When CoCr4MgO8 (space group F-43m) is calculated with GGA-PBEsol (remark: not the ground state), the volume is 10 Å³ per atom.
We ran GGA-PBE on Mg2CdZnS4 (space group Cm) and found that its formation energy is -1.1 eV per atom.